Calculated properties

GaN (gallium(III) nitride), B-on-Ga substitution complexed with a Mg-on-Ga substitution, charge 0, C1 symmetry, local vibrational mode: the 5th highest of 9, mostly of atoms other than the defect's B, in a phonon gap by DFT-r2SCAN => normalized kinetic energy distribution (KED) weight in the mode for a neighboring N atom 1.49 Å away from the defect's B 0.40, normalized kinetic energy distribution (KED) weight in the mode for a neighboring N atom 1.55 Å away from the defect's B 0.36, normalized kinetic energy distribution (KED) weight in the mode for a neighboring N atom 1.53 Å away from the defect's B 0.06